Simulation summary

Calculations on Th2SeI2 in R-3m with r2SCAN+rVV10, harmonic yield a lowest r2SCAN vibrational frequency among modes that double the unit cell (negative for an imaginary mode) of -11 1/cm, a highest optical phonon frequency at the Gamma point calculated with r2SCAN without LO/TO splitting of 226 1/cm, a r2SCAN wavenumber of the lowest Γ-point optical phonon (negative when imaginary) of 62 1/cm, a maximum phonon energy ħω_max (r²SCAN) of 228 1/cm and a r2SCAN+vdW most imaginary phonon frequency (negative, or 0 if there are no imaginary modes) of -11 1/cm.
Calculations on ThOSe in P4/nmm, tetragonal with r2SCAN+rVV10, harmonic yield a lowest r2SCAN vibrational frequency among modes that double the unit cell (negative for an imaginary mode) of 48 1/cm, a highest optical phonon frequency at the Gamma point calculated with r2SCAN without LO/TO splitting of 450 1/cm, a r2SCAN wavenumber of the lowest Γ-point optical phonon (negative when imaginary) of 91 1/cm, an average phonon frequency (r2SCAN) of 214 1/cm, a DFT-r2SCAN zero point energy of 39.8 meV/atom and a first phonon band gap edge ratio from r2SCAN (upper/lower, 1 when there is no gap) of 1.29.
Calculations on Ta2NbTe6 in C2/m, monoclinic with r2SCAN+rVV10, harmonic yield a lowest r2SCAN vibrational frequency among modes that double the unit cell (negative for an imaginary mode) of 20 1/cm, a highest optical phonon frequency at the Gamma point calculated with r2SCAN without LO/TO splitting of 248 1/cm, a r2SCAN wavenumber of the lowest Γ-point optical phonon (negative when imaginary) of 52 1/cm, an average phonon frequency (r2SCAN) of 128 1/cm, a DFT-r2SCAN zero point energy of 23.7 meV/atom and a first phonon band gap edge ratio from r2SCAN (upper/lower, 1 when there is no gap) of 1.
With r2SCAN+rVV10, harmonic, we obtain for Pt2InTe3 in P-3m1, trigonal a lowest r2SCAN vibrational frequency among modes that double the unit cell (negative for an imaginary mode) of 34 1/cm, a highest optical phonon frequency at the Gamma point calculated with r2SCAN without LO/TO splitting of 183 1/cm, a r2SCAN wavenumber of the lowest Γ-point optical phonon (negative when imaginary) of 66 1/cm, an average phonon frequency (r2SCAN) of 118 1/cm, a DFT-r2SCAN zero point energy of 21.9 meV/atom and a first phonon band gap edge ratio from r2SCAN (upper/lower, 1 when there is no gap) of 1.06.
With r2SCAN+rVV10, harmonic, we obtain for AgCu2SbTe4 in I-42m, tetragonal a lowest r2SCAN vibrational frequency among modes that double the unit cell (negative for an imaginary mode) of 23 1/cm, a highest optical phonon frequency at the Gamma point calculated with r2SCAN without LO/TO splitting of 177 1/cm, a r2SCAN wavenumber of the lowest Γ-point optical phonon (negative when imaginary) of 36 1/cm, an average phonon frequency (r2SCAN) of 112 1/cm, a DFT-r2SCAN zero point energy of 20.8 meV/atom and a first phonon band gap edge ratio from r2SCAN (upper/lower, 1 when there is no gap) of 1.04.
Calculations on Ag2HgGeS4 in Pc, monoclinic with r2SCAN+rVV10, harmonic yield a lowest r2SCAN vibrational frequency among modes that double the unit cell (negative for an imaginary mode) of 16 1/cm, a highest optical phonon frequency at the Gamma point calculated with r2SCAN without LO/TO splitting of 386 1/cm, a r2SCAN wavenumber of the lowest Γ-point optical phonon (negative when imaginary) of 20 1/cm, an average phonon frequency (r2SCAN) of 176 1/cm, a DFT-r2SCAN zero point energy of 32.7 meV/atom and a first phonon band gap edge ratio from r2SCAN (upper/lower, 1 when there is no gap) of 1.2.
With r2SCAN+rVV10, harmonic, we obtain for Sc4SiTe3 in P2/c, monoclinic a lowest r2SCAN vibrational frequency among modes that double the unit cell (negative for an imaginary mode) of 44 1/cm, a highest optical phonon frequency at the Gamma point calculated with r2SCAN without LO/TO splitting of 347 1/cm, a r2SCAN wavenumber of the lowest Γ-point optical phonon (negative when imaginary) of 66 1/cm, an average phonon frequency (r2SCAN) of 169 1/cm, a DFT-r2SCAN zero point energy of 31.4 meV/atom and a first phonon band gap edge ratio from r2SCAN (upper/lower, 1 when there is no gap) of 1.1.
Calculations on AgS2 in Pa-3, cubic with r2SCAN+rVV10, harmonic yield a lowest r2SCAN vibrational frequency among modes that double the unit cell (negative for an imaginary mode) of 49 1/cm, a highest optical phonon frequency at the Gamma point calculated with r2SCAN without LO/TO splitting of 549 1/cm, a r2SCAN wavenumber of the lowest Γ-point optical phonon (negative when imaginary) of 68 1/cm, an average phonon frequency (r2SCAN) of 187 1/cm, a DFT-r2SCAN zero point energy of 34.7 meV/atom and a first phonon band gap edge ratio from r2SCAN (upper/lower, 1 when there is no gap) of 2.17.